Simulation summary

- Ba2BiNbO6 (Pmm2): SevenNet-0 (machine-learned potential) lowest zone-center optical phonon frequency (negative if imaginary) -144.0 cm⁻¹
- Cd4Hg2S3Se3 (P3m1): Stillinger-Weber (force field) lowest zone-center optical phonon frequency (negative if imaginary) 31.45 cm⁻¹
- Mn3PO7 (R3m): DFT-PBEsol lowest zone-center optical phonon frequency (negative if imaginary) -63.84 cm⁻¹
- gallium antimonide (P4/mmm), at 6 GPa: PET-OMAD-S (machine-learned potential) lowest zone-center optical phonon frequency (negative if imaginary) 84.43 cm⁻¹
- In3GaNAs3 (Pm): PET-OMAD-S (machine-learned potential) lowest zone-center optical phonon frequency (negative if imaginary) 37.66 cm⁻¹
- La2ScAlO6 (P4/mmm): DFT-PBEsol lowest zone-center optical phonon frequency (negative if imaginary) -193.7 cm⁻¹
- Zr2HfO6 (P-3m1), at 7.5 GPa: MACE-MPA-0 (machine-learned potential) lowest zone-center optical phonon frequency (negative if imaginary) 93.57 cm⁻¹
- ordered Sr0.5Ba0.5RuO3 (Fm-3m): PET-OMat-S (machine-learned potential) lowest zone-center optical phonon frequency (negative if imaginary) -139.3 cm⁻¹
- sulphur (P3_221): rev-vdW-DF2 lowest zone-center optical phonon frequency (negative if imaginary) 20.79 cm⁻¹
- Mg4GeSiO8 (P3m1): rigid-ion Morse (force field) lowest zone-center optical phonon frequency (negative if imaginary) 86.59 cm⁻¹
- YMnBi2 (I4/mmm): MACE-MPA-0 (machine-learned potential) lowest zone-center optical phonon frequency (negative if imaginary) 24.56 cm⁻¹
- W3Nb3Co7 (R3m): PET-OMat-S (machine-learned potential) lowest zone-center optical phonon frequency (negative if imaginary) 72.95 cm⁻¹